First-principles data

## Fm-3m Al(100) on F-43m BeTe(100), fit 2
r2SCAN+rVV10 with HSE06 band edges results
remark: this method failed a lab check: a barrier's change between two metals on one substrate
electron barrier: 1.59 eV
hole barrier: 0.789 eV

## P2$_1$/c La$_2$Si$_2$O$_7$ (100)/Pnnm CaBr$_2$ (100)
r2SCAN+rVV10 results
work of separation: 0.704 J/m²
shortest distance across: 2.22 Å
interface dipole: -3.22 eV

## C2/c Nb$_2$O$_5$ (100)/P6$_3$/mmc BaAgSb (0001) interface, lattice match 2
r2SCAN+rVV10 with HSE06 band edges results
valence offset (film less substrate): -4.47 eV
conduction offset (film less substrate): -0.716 eV

## Pd(001) on Ta2O5(100) (B-type pentoxide structure)
r2SCAN+rVV10 results
remark: this method failed a lab check: a work of adhesion's change between two substrates
work of separation: 1.19 J/m²
work of adhesion (at most twice the metal's surface energy): 1.19 J/m²
contact angle: 116 degrees

## Imma Ca3GeO(121) on Fm-3m CaF2(110)
r2SCAN+rVV10 results
work of separation: 1.14 J/m²
shortest distance across: 2.23 Å
interface dipole: 0.901 eV

## VZn$_2$ in I4/mmm, (001)-oriented surface
r2SCAN meta-GGA results
surface energy: 1.3 J/m2

## F-43m InP (110)/I4/mmm XeF$_2$ (101)
r2SCAN+rVV10 results
work of separation: 1.12 J/m²
shortest distance across: 2.00 Å
interface dipole: -0.640 eV

## Y$_2$Si in I4/mmm, (100)-oriented surface
r2SCAN meta-GGA results
work function: 3.3 eV